Computed values

RPBE gives N on S's site next to Se on S's site in 2H-MoS2 (space group P63/mmc) (2H polytype, at the measured lattice, charge 0, C1 symmetry) a mean distance from N to 3 Mo neighbours (for the defect's N) of 2.015 Å.